## the reaction RuCl4* → RuCl3* + Cl* on Ru/Si-terminated CsCl-type RuSi(110) precovered with 4.1 I per nm², 0.97 nm² cell
harmonic transition-state theory on r²SCAN+rVV10//rev-vdW-DF2 results
remark: the same calculation in rev-vdW-DF2 missed its lab check on clean surfaces' barriers; the saddle has no imaginary mode on a rigid slab; the layer rearranges into a higher form than its reference, and a lower one may exist; may be too fast, as any rise to the separated fragments isn't counted; may be bound too weakly, as this method favours another spin
log10 of the reactive uptake coefficient at 300 °C, excluding site blocking by the layer: 0.0

## amorphous In-Zn oxide (In:Zn = 2:1), O atom (bonded to 3 In and 2 Zn at 2.00 to 2.54 Å), defect-free, quenched sample 5
r²SCAN results
remark: such values missed their lab check; a learned potential made the glass
¹⁷O quadrupolar coupling constant C_Q: 2.69 MHz
quadrupolar asymmetry parameter η_Q: 0.70

## initially clean W(110) with 1.2 H atoms added per nm², recoil ejection of WH from the surface, kick along the outward normal to the group WH as a whole with ligands that it shared with its neighbours, which has 10 W-W and 2 H-W bonds to the surface and whose W lies 1.10 Å below the highest atom, 0.85 nm² cell at 0 K, one trajectory after a recoil of 10.74 eV
r²SCAN molecular dynamics results
outgoing angle θ_out measured from the normal as the W gets clear of the surface: 19 deg
E_kin,∥(W) on clearing the surface: 0.03 eV
kinetic energy of the substrate when W clears the surface: 0.41 eV
largest slab-atom displacement at the moment the ejected W comes clear: 0.67 Å

## regular Si–O bond near the SiO2/GaN(1-100) interface, 1.3 Å into the amorphous SiO2 from interface 1, total charge 0, reaction: Si-O + HF → Si-F + H-O
r²SCAN+rVV10 + transition-state theory with a kT/h prefactor results
remark: one path at one site in one model; not checked against measurements
base-10 logarithm of the zero-point-corrected forward rate in s⁻¹ at 125 °C: -7.3
base-10 logarithm of the zero-point-corrected forward rate in s⁻¹ at 400 °C: 1.2
log10 of the backward rate constant in s⁻¹, including ZPE correction, at 125 °C: 4.1
log10 of the backward rate constant in s⁻¹, including ZPE correction, at 400 °C: 7.9